Calculated properties

## C$_{2}$H$_{4}$* on Al/Cu-terminated η2-CuAl(001), Miller indices in the b < c < a setting
detailed balance with unit sticking on optB88-vdW//rev-vdW-DF2 results
remark: the same calculation in rev-vdW-DF2 missed its lab check on binding energies
log10 of the desorption rate constant in s⁻¹ (200 °C): 1.5
log10 of the desorption rate constant in s⁻¹ (300 °C): 4.2
log10 of the desorption rate constant in s⁻¹ (400 °C): 6.0

## the aqueous oxidation of the Si-Sb bond of SiH2(OH)-SbH2 (a cluster model of antimony-doped silicon) by peracetic acid with HF, 3 further explicit waters, etchant at 1 mol/L, its parts already together, one-step oxidation
ωB97M-V/C-PCM//B3LYP-D4 results
remark: this method missed its lab check; the change with temperature is unreliable
log10 of the Eyring rate per bond in s⁻¹ (80 °C, 1 mol/L of preassociated etchant): -0.8